First-principles data

crystal & symmetry & functional & result \\
\hline
orthorhombic ordered Sr$_{0.5}$Ca$_{0.5}$Zn & Amm2, no. 38 & DFT (r2SCAN) & unscreened plasma energy of free electrons 4.57 eV; least unscreened plasma energy over polarisations 3.06 eV; lowest plasmon 10.02 eV; plasmonic quality −ε1/ε2 at 633 nm 1.4; sunlight absorbed by an opaque piece 28 %; daylight through a 10 nm film 50 % \\
monoclinic Mo$_{2}$TaTi$_{6}$ & C2/m, no. 12 & DFT (r2SCAN) & unscreened plasma energy of free electrons 3.62 eV; least unscreened plasma energy over polarisations 2.59 eV; lowest plasmon 14.45 eV; plasmonic quality −ε1/ε2 at 633 nm 0.07; sunlight absorbed by an opaque piece 39 %; daylight through a 10 nm film 22 % \\
VCo3In2 & P4/mmm & DFT (r2SCAN) & unscreened plasma energy of free electrons 2.65 eV; least unscreened plasma energy over polarisations 1.59 eV; lowest plasmon 14.11 eV; sunlight absorbed by an opaque piece 44 %; daylight through a 10 nm film 18 %; width of hyperbolic range 0.00 eV \\
CaNiPdAs2 & I-4m2 & DFT (r2SCAN) & unscreened plasma energy of free electrons 4.58 eV; least unscreened plasma energy over polarisations 4.16 eV; lowest plasmon 14.51 eV; sunlight absorbed by an opaque piece 48 %; daylight through a 10 nm film 36 %; width of hyperbolic range 0.00 eV \\
Ca2Au & Pnma & DFT (r2SCAN) & unscreened plasma energy of free electrons 3.14 eV; least unscreened plasma energy over polarisations 2.85 eV; lowest plasmon 3.53 eV; width of clear window above plasmon 0.00 eV; plasmonic quality −ε1/ε2 at 633 nm 0.84; sunlight absorbed by an opaque piece 34 % \\
HfZr6Ti2 & P6/mmm & DFT (r2SCAN) & unscreened plasma energy of free electrons 3.73 eV; least unscreened plasma energy over polarisations 3.50 eV; lowest plasmon 8.35 eV; sunlight absorbed by an opaque piece 40 %; daylight through a 10 nm film 16 %; width of hyperbolic range 0.00 eV \\
tetragonal CaNi$_{2}$P$_{2}$ & I4/mmm, no. 139 & DFT (r2SCAN) & unscreened plasma energy of free electrons 4.69 eV; least unscreened plasma energy over polarisations 4.36 eV; sunlight absorbed by an opaque piece 50 %; daylight through a 10 nm film 40 %; mean interband ε2 from 800 to 2500 nm 19 \\
Mo2Pd4Pt3 & P-1 & DFT (r2SCAN) & unscreened plasma energy of free electrons 3.44 eV; least unscreened plasma energy over polarisations 2.99 eV; plasmonic quality −ε1/ε2 at 633 nm 0.20; sunlight absorbed by an opaque piece 30 %; daylight through a 10 nm film 9 %; width of hyperbolic range 0.00 eV \\
monoclinic AlCuGa$_{2}$ & P2$_{1}$/m, no. 11 & DFT (r2SCAN) & unscreened plasma energy of free electrons 8.09 eV; least unscreened plasma energy over polarisations 5.85 eV; lowest plasmon 14.83 eV; plasmonic quality −ε1/ε2 at 633 nm 0.39; sunlight absorbed by an opaque piece 24 %; daylight through a 10 nm film 8 % \\
tetragonal AgCu$_{4}$La$_{5}$ & P4/mmm, no. 123 & DFT (r2SCAN) & unscreened plasma energy of free electrons 4.86 eV; least unscreened plasma energy over polarisations 4.34 eV; lowest plasmon 10.86 eV; plasmonic quality −ε1/ε2 at 633 nm 0.17; sunlight absorbed by an opaque piece 41 %; daylight through a 10 nm film 30 % \\
tetragonal Al$_{2}$CaIr$_{2}$ & P4/mbm, no. 127 & DFT (r2SCAN) & unscreened plasma energy of free electrons 4.71 eV; least unscreened plasma energy over polarisations 4.64 eV; lowest plasmon 18.12 eV; plasmonic quality −ε1/ε2 at 633 nm 0.17; sunlight absorbed by an opaque piece 48 %; daylight through a 10 nm film 35 % \\
trigonal AuPd$_{2}$Se$_{3}$ & P$\bar{3}$m1, no. 164 & DFT (r2SCAN) & unscreened plasma energy of free electrons 2.97 eV; least unscreened plasma energy over polarisations 2.19 eV; lowest plasmon 18.22 eV; plasmonic quality −ε1/ε2 at 633 nm 0.07; sunlight absorbed by an opaque piece 40 %; daylight through a 10 nm film 17 % \\
tetragonal Mg$_{2}$NiZr & P4mm, no. 99 & DFT (r2SCAN) & unscreened plasma energy of free electrons 4.74 eV; least unscreened plasma energy over polarisations 4.08 eV; lowest plasmon 13.06 eV; sunlight absorbed by an opaque piece 41 %; daylight through a 10 nm film 26 %; width of hyperbolic range 0.00 eV \\
tetragonal Ca$_{5}$Pd$_{3}$ & I4/mcm, no. 140 & DFT (r2SCAN) & unscreened plasma energy of free electrons 2.47 eV; least unscreened plasma energy over polarisations 2.27 eV; lowest plasmon 9.48 eV; plasmonic quality −ε1/ε2 at 633 nm 0.75; sunlight absorbed by an opaque piece 40 %; daylight through a 10 nm film 45 % \\
tetragonal Ag$_{3}$Sb$_{4}$ScSr$_{2}$ & P$\bar{4}$m2, no. 115 & r²SCAN+rVV10 & unscreened plasma energy of free electrons 4.21 eV; least unscreened plasma energy over polarisations 0.74 eV; lowest plasmon 11.96 eV; sunlight absorbed by an opaque piece 52 %; daylight through a 10 nm film 36 %; width of hyperbolic range 0.86 eV \\
WFe2B4 & Immm & DFT (r2SCAN) & unscreened plasma energy of free electrons 3.66 eV; sunlight absorbed by an opaque piece 44 %; daylight through a 10 nm film 20 %; mean interband ε2 from 800 to 2500 nm 36 \\